Calculated properties

r²SCAN and r²SCAN+rVV10 gives monoclinic MgSb2Se4 (space group C2/m, no. 12) a high-frequency dielectric constant ε∞ of 8.60, an ionic contribution to the dielectric constant of 12.0, a refr. index of 2.93, a birefringence δ of 0.662, a reflectance in the transparent region below the gap of 0.242 and a high-frequency polarizability α∞ of 34.0 Å³ per formula unit.
DFT-HSE06 predicts that FeTiF6 (space group P-1) has a high-frequency dielectric constant ε∞ of 2.51, a refr. index of 1.59, a birefringence δ of 0.067, a reflectance in the transparent region below the gap of 0.051 and a high-frequency polarizability α∞ of 8.62 Å³ per formula unit.